Computed values

When Ga substituting for Si at the C core of the Lomer edge dislocation in silicon carbide (space group F-43m) (Burgers vector 1/2⟨110⟩, line along ⟨110⟩, glide plane (001), core structure: 5/7 ring, one defect per 12.3 Å of line) is calculated with DFT-r2SCAN (remark: this method missed its lab check in Si; the crystal between the cell's cores is strongly sheared), the segregation energy to the dislocation with EF at VBM + 0.34 eV, sign chosen so that positive means attraction is 1.31 eV and the segregation energy to the dislocation with EF at VBM + 1.66 eV, sign chosen so that positive means attraction is 1.31 eV.